Computed values

Crystal, Symmetry, System, Theory, Remark, Result
orthorhombic Mn2ZrCSi, Cmcm, -, r2SCAN meta-GGA, -, mean density of states in a window of roughly ±0.4 eV centred on EF 0.504 states/eV per atom; spin polarization ratio near the Fermi energy -3.30 %; maximum site-projected spin moment 1.550 μ_B
monoclinic TaPt4, C2/m, -, BEEF-vdW, -, mean density of states in a window of roughly ±0.4 eV centred on EF 0.968 states/eV per atom
In2Ga3AlP6, Pm, "Pb substituting for Ga (site 2 of 3), 1 in 6", r2SCAN meta-GGA, doubtful, total spin moment per cell 0.309 μ_B; maximum site-projected spin moment 0.050 μ_B
tetragonal RbNbAsO5Cl, P4/nmm, "neutral O vacancy defect (VO) (1-fold site), 36 atoms per supercell", r2SCAN meta-GGA, -, mean outward relaxation of the nearest neighbours around the defect 0.270 Å; maximum displacement of a host atom from its unrelaxed position 0.270 Å